With PBEsol, we obtain for Ge-doped tetragonal Hf0.75Zr0.25O2 (P42/nmc) with 3.12% of the cation sites substituted (no applied stress, one SQS realization with cell contents Hf23Zr8GeO64) (remark: not checked against measurements) a shortest lattice parameter of the pseudocubic cell of 5.047 angstrom, a second-longest pseudocubic lattice parameter of 5.048 angstrom and a longest pseudocubic lattice constant of 5.169 angstrom.
Calculations on antipolar orthorhombic (Pbca) HfO2 with In on 6.25% of the cation sites and compensating vacancies on 1.56% of the O sites (clamped to the polar phase's (111) plane at -2% biaxial strain, in its own lowest orientation, one quasi-random Hf30In2O63 cell) with r²SCAN (remark: not checked against measurements) yield a shortest lattice parameter of the pseudocubic cell of 4.984 angstrom, a second-longest pseudocubic lattice parameter of 5.027 angstrom and a longest pseudocubic lattice constant of 5.201 angstrom.
With r²SCAN, we obtain for antipolar orthorhombic (Pbca) HfO2 with La on 12.5% of the cation sites and compensating vacancies on 3.12% of the O sites (clamped to the polar phase's (001) plane at 0% biaxial strain, in its own lowest orientation, one quasi-random Hf28La4O62 cell) (remark: not checked against measurements) a shortest lattice parameter of the pseudocubic cell of 5.107 angstrom, a second-longest pseudocubic lattice parameter of 5.148 angstrom and a longest pseudocubic lattice constant of 5.289 angstrom.
Calculations on Ga-substituted Pbca Hf0.75Zr0.25O2 (antipolar orthorhombic), Ga/(all cations) = 6.25%, compensating O vacancy site fraction = 1.56% (no applied stress, one SQS realization with cell contents Hf23Zr7Ga2O63) with r²SCAN (remark: not checked against measurements) yield a shortest lattice parameter of the pseudocubic cell of 5.007 angstrom, a second-longest pseudocubic lattice parameter of 5.070 angstrom and a longest pseudocubic lattice constant of 5.219 angstrom.
With LDA, we obtain for tetragonal (P42/nmc) Hf0.5Zr0.5O2 with La on 12.5% of the cation sites and Mo on 6.25% of the cation sites (stress-free, one quasi-random Hf13Zr13La4Mo2O64 cell) (remark: not checked against measurements; the tetragonal cell is distorted, and is tetragonal only on average) a shortest lattice parameter of the pseudocubic cell of 5.080 angstrom, a second-longest pseudocubic lattice parameter of 5.121 angstrom and a longest pseudocubic lattice constant of 5.183 angstrom.
With r²SCAN, we obtain for antipolar orthorhombic (Pbca) ZrO2 with Nd on 6.25% of the cation sites and compensating vacancies on 1.56% of the O sites (clamped to the polar phase's (001) plane at +2% biaxial strain, in its own lowest orientation, one quasi-random Zr30Nd2O63 cell) (remark: not checked against measurements) a shortest lattice parameter of the pseudocubic cell of 4.994 angstrom, a second-longest pseudocubic lattice parameter of 5.198 angstrom and a longest pseudocubic lattice constant of 5.417 angstrom.
With r²SCAN, we obtain for (Ba, Nb) co-doped monoclinic HfO2 (P21/c) with 6.25% Ba and 12.5% Nb on the cation sites (no applied stress, one SQS realization with cell contents Hf26Nb4Ba2O64) (remark: not checked against measurements) a shortest lattice parameter of the pseudocubic cell of 5.177 angstrom, a second-longest pseudocubic lattice parameter of 5.195 angstrom and a longest pseudocubic lattice constant of 5.338 angstrom.
With r²SCAN+rVV10, we obtain for Pr-substituted Pbca Hf0.5Zr0.5O2 (antipolar orthorhombic), Pr/(all cations) = 6.25%, compensating O vacancy site fraction = 1.56% (no applied stress, one SQS realization with cell contents Hf15Zr15Pr2O63) (remark: not checked against measurements) a shortest lattice parameter of the pseudocubic cell of 5.038 angstrom, a second-longest pseudocubic lattice parameter of 5.105 angstrom and a longest pseudocubic lattice constant of 5.266 angstrom.
With PBEsol, we obtain for m-ZrO2 (space group P21/c) with substitutional Y at 3.12% of cation sites and H at 1.56% of anion sites (no applied stress, one SQS realization with cell contents Zr31YO63H) (remark: not checked against measurements) a shortest lattice parameter of the pseudocubic cell of 5.139 angstrom, a second-longest pseudocubic lattice parameter of 5.210 angstrom and a longest pseudocubic lattice constant of 5.305 angstrom.
Calculations on Gd-substituted Pbca HfO2 (antipolar orthorhombic), Gd/(all cations) = 6.25%, compensating O vacancy site fraction = 1.56% (-1% biaxial strain relative to the polar phase's (111) plane, lowest-energy orientation for this phase, one Hf30Gd2O63 SQS cell) with r²SCAN (remark: not checked against measurements) yield a shortest lattice parameter of the pseudocubic cell of 5.035 angstrom, a second-longest pseudocubic lattice parameter of 5.073 angstrom and a longest pseudocubic lattice constant of 5.223 angstrom.
Calculations on the non-polar Pbcn phase of Hf0.75Zr0.25O2 with 3.12% of the cations replaced by Ti (no applied stress, one SQS realization with cell contents Hf23Zr8TiO64) with LDA (remark: not checked against measurements) yield a shortest lattice parameter of the pseudocubic cell of 4.899 angstrom, a second-longest pseudocubic lattice parameter of 5.133 angstrom and a longest pseudocubic lattice constant of 5.616 angstrom.
With r²SCAN, we obtain for vacancy-compensated C-doped tetragonal HfO2 (P42/nmc), with C on 3.12% of anion sites and vacancies on 3.12% of O sites (fully relaxed Hf32C2O60 supercell) (remark: not checked against measurements; the tetragonal cell is distorted, and is tetragonal only on average) a shortest lattice parameter of the pseudocubic cell of 5.077 angstrom, a second-longest pseudocubic lattice parameter of 5.092 angstrom and a longest pseudocubic lattice constant of 5.160 angstrom.